Calculated properties

HfTe2 in P63mc (+2% biaxial strain in the (0001) plane) was studied in rev-vdW-DF2, where its volume equals 31.3 Å³ per atom. InGeSb in P213 was studied in PBEsol, where its lowest optical phonon at the zone centre (negative if imaginary) equals -30.46 cm⁻¹. AgPO3 in C2/m (on the lattice of AgAsO3) was studied in HSE06, where its computed band gap equals 2.23 eV. Within PBEsol, In$_{3}$Ta in I4/mmm (remark: without LO-TO splitting) is found to have a highest zone-center phonon of 164 cm⁻¹. delafossite CuYO$_{2}$ in R$\bar{3}$m (ε$_{biax}$ = +2.4% in the (0001) plane, all other strains zero) was studied in PBEsol, where its energy relative to the unstrained cell equals 12.62 meV/atom and its mean in-plane stress, positive in tension equals 5.586 GPa. Within optB86b-vdW, Au$_{2}$Mo$_{3}$ in I4/mmm is found to have a density of states within about 0.2 eV of the Fermi level of 0.779 states/eV per atom. InAl$_{3}$Zn$_{2}$O$_{8}$ in R$\bar{3}$m was studied in HSE06+BSE, where its refractive index at 589 nm with excitons equals 1.897. TiPdGe in P-62m was studied in r²SCAN+rVV10, where its formation energy equals -0.73 eV per atom. β-BeO ((110)-plane biaxial strain: -1%) was studied in PET-OMat-S (machine-learned potential), where its energy relative to the unstrained cell equals 2.103 meV/atom and its mean in-plane stress, positive in tension equals -4.679 GPa. Tl2NaIrF6 in Fm-3m was studied in PBEsol (remark: doubtful), where its hole mass (harmonic mean over directions) equals 6.334 m_e. Within WC, NiInGe in F-43m is found to have a density of states within about 0.2 eV of the Fermi level of 0.345 states/eV per atom and a mean Fermi velocity of 8.998 10⁵ m/s. Within r²SCAN+D3(BJ), Re$_{2}$W$_{2}$S$_{7}$Se in P3m1 is found to have a computed band gap of 0.00 eV. As measured, Fe3N (P6322) has a saturation moment per atom of 1.51 μB (average per Fe atom). epsilon-Fe$_{3}$N was studied in r²SCAN+rVV10, where its magnetic moment equals 1.77 μB per atom. Within CAM-B3LYP, Cd$_{2}$AsI in I$\bar{4}$2d (pressure: 3 GPa) is found to have a computed smallest direct gap of 3.956 eV. Within r²SCAN+D3(BJ), BiInS3 in Cmc21 is found to have a formation energy of -0.64 eV per atom. Within HSE06, AuNi$_{5}$ in P4/mmm is found to have a magnetic moment of 0.76 μB per atom.